Computed values

Within r2SCAN meta-GGA, orthorhombic LaIrPtGa₅ (space group Imm2) is found to have an E_f of -0.71 eV atom⁻¹. Within r2SCAN meta-GGA, monoclinic K₃HgF₇ (space group Cm) is found to have a Hg local moment of 0.50 Bohr magnetons. triclinic C₅H₆N₂O₄ (space group P1̄) was studied in r2SCAN+rVV10, where its K0 equals 18 GPa. Ba2PtPuO6 (space group C2/m) was studied in r2SCAN meta-GGA, where its E_f equals -2.54 eV atom⁻¹. Within HSE06 hybrid DFT, CdZnO2 (space group I-42d) is found to have a calculated band-gap energy of 1.45 eV. trigonal NaCrVF₆ (space group P3̄1c) was studied in r2SCAN+U, where its Cr local moment equals 2.44 Bohr magnetons and its V local moment equals 2.27 Bohr magnetons. rhombohedral Rb₂KAmCl₆ (space group R3̄m) was studied in r2SCAN+rVV10, where its volume per atom equals 36.0 Å³ per atom. PbCu4(SeO3)4Br2 (space group C2/c) was studied in r2SCAN meta-GGA, where its me* equals 3.10 m_0. orthorhombic Mg₂Pd₃Au (space group Cmmm) was studied in r2SCAN meta-GGA, where its mean imaginary dielectric constant ε₂ due to interband transitions at wavelengths of 800 to 2500 nm equals 22. monoclinic Y₆GeAs₃S₂ (space group C2/m) was studied in r2SCAN meta-GGA, where its C_abs/V of a small sphere in water (400–700 nm) equals 13 μm²/μm³ and its C_abs/V of a small sphere in water (700–1350 nm) equals 8.3 μm²/μm³. monoclinic Rb₃Ac₂PuTe₆ (space group C2/m) was studied in r2SCAN+rVV10, where its electron effective mass mn* (density of states) equals 11 m_0, its effective density of states in the conduction band at 300 K equals 8.8e+20 cm⁻³, its E(next same-spin CB) − E(lowest CB) equals 0.00 eV, its absolute energy difference between the majority- and minority-spin conduction band edges equals 0.90 eV, its mh* equals 8.2 m_0 and its valence band DOS mass equals 2.9 m_0. monoclinic Pd₂TeSe₂ (space group P2₁/m) was studied in r2SCAN meta-GGA, where its C_abs/V of a small sphere in water (400–700 nm) equals 23 μm²/μm³ and its C_abs/V of a small sphere in water (700–1350 nm) equals 5.2 μm²/μm³. Within r2SCAN meta-GGA, CaIrF5 (space group C2/c) is found to have a Bader volume averaged over Ca sites of 11.6 Å3, a Bader volume averaged over Ir sites of 14.8 Å3 and a Bader volume averaged over F sites of 15.5 Å3. tetragonal ScZrGe (space group P4/nmm) was studied in r2SCAN meta-GGA, where its modulus of rigidity equals 49.8 GPa, its modulus of elasticity in tension equals 127 GPa, its Poisson's ratio (μ) equals 0.28, its mass density equals 5.54 g/cm^3, its bulk modulus B equals 94.2 GPa and its universal anisotropy index A^U equals 0.61. orthorhombic YZrPt₂ (space group Amm2) was studied in r2SCAN meta-GGA (remark: metallic, and in good metals electrons carry most of the heat), where its B/G equals 3.92, its vl equals 4.03 km/s, its transverse sound velocity equals 1.76 km/s, its Debye-averaged speed of sound equals 1.98 km/s, its Debye temperature TD equals 216 K and its κ_min equals 0.56 W m-1 K-1. Within r2SCAN+rVV10, orthorhombic CsK₂SrCl₅ (space group Immm) is found to have an electron effective mass mn* (density of states) of 0.47 m_0, an effective density of states in the conduction band at 300 K of 8.1e+18 cm⁻³, an energy separation between the two lowest conduction bands of 1.18 eV, a mh* of 2.7 m_0, a valence band DOS mass of 10 m_0 and an effective DOS Nv (T = 300 K) of 7.9e+20 cm⁻³. Within r2SCAN+rVV10, rhombohedral K₃Pa₃PuSe₈ (space group R3̄m) is found to have an electron occupation of the 3p subshell per potassium atom of 6.0, an occupied K 3p band centre relative to EF of -15.14 eV, an electron occupation of the 6d subshell per protactinium atom of 2.4, an electron occupation of the 5f subshell per protactinium atom of 1.8, an occupied Pa 5f band centre relative to EF of -1.03 eV and an electron occupation of the 6d subshell per plutonium atom of 1.9. Within r2SCAN meta-GGA, tetragonal LaMg₂PtSi (space group I4mm) is found to have a width of the photon-energy range with hyperbolic dispersion of 0.00 eV and a mean imaginary dielectric constant ε₂ due to interband transitions at wavelengths of 800 to 2500 nm of 19. monoclinic zinc pyroarsenate (space group C2/c) was studied in r2SCAN meta-GGA, where its electron occupation of the 2p subshell per oxygen atom equals 5.1 and its oxygen 2p band centre (filled states only, valence band top at zero) equals -2.95 eV. rhombohedral Ba₄Mn₃AmO₁₂ (space group R3̄m) was studied in r2SCAN+U, where its mh (∥ ab) equals 14 m_0. monoclinic Ta₂WTe₆ (space group C2/m) was studied in r2SCAN+rVV10, where its reflectance at 450 nm equals 40 %, its reflectance at 550 nm equals 40 %, its reflectance at 633 nm equals 39 % and its reflectance at 650 nm equals 39 %. triclinic MgIn₂VO₆ (space group P1) was studied in r2SCAN+U, where its stiffness matrix element C24 equals 16.7 GPa, its stiffness matrix element C25 equals 0.1 GPa, its stiffness matrix element C26 equals 3.1 GPa, its stiffness matrix element C34 equals 5.8 GPa, its stiffness matrix element C35 equals 6.3 GPa and its stiffness matrix element C36 equals 0.9 GPa. BaRh6Sb4 (space group P-6m2) was studied in r2SCAN meta-GGA, where its ε2 at 3 eV excluding the intraband (Drude) term equals 13 and its ε2 at 5 eV excluding the intraband (Drude) term equals 7.6. Within r2SCAN meta-GGA, MgRuCuGa (space group F-43m) is found to have a real dielectric function ε1(633 nm) of -4.7 and an Im(ε) at 633 nm of 12. KAg2AsO4 (space group I-42m) was studied in r2SCAN + SOC, where its valence-band spin splitting equals 0.00 meV and its magnitude of the conduction-band spin splitting equals 0.00 meV. triclinic Bi₂Se₄Cl₇ (space group P1̄) was studied in r2SCAN+rVV10, where its hole effective mass at 5° from [101̄] equals 3.0 m_0, its effective hole mass at 6 degrees from the direction perpendicular to the a–c plane equals 11 m_0 and its hole effective mass at 14° from [101] equals 33 m_0. Within HSE06 hybrid DFT, CuMg14ZnO16 (space group P4/mmm) is found to have a max. abs. magnetic moment per Cu atom (within atomic spheres) of 0.75 Bohr magnetons. Within r2SCAN meta-GGA, Mn2Pd9In (space group P4/mmm) is found to have a μ0M of 0.63 T and a Fermi-level spin polarization of -37 %. orthorhombic CrMnRu₂ (space group Amm2) was studied in r2SCAN meta-GGA, where its magnetic moment per atom equals 0.00 μB per atom. orthorhombic La₃CuO₂S₃ (space group Pnma) was studied in r2SCAN meta-GGA, where its E_f equals -2.69 eV atom⁻¹. SrCa2CdBr8 (space group P2/m) was studied in r2SCAN+rVV10, where its electron effective mass mn* (density of states) equals 0.55 m_0, its effective density of states in the conduction band at 300 K equals 1e+19 cm⁻³, its energy separation between the two lowest conduction bands equals 1.45 eV, its mh* equals 4.8 m_0, its valence band DOS mass equals 5.8 m_0 and its effective DOS Nv (T = 300 K) equals 3.5e+20 cm⁻³. monoclinic BiMn₇O₁₂ (space group C2/m) was studied in HSE06 hybrid DFT, where its calculated Eg^dir equals 0.75 eV.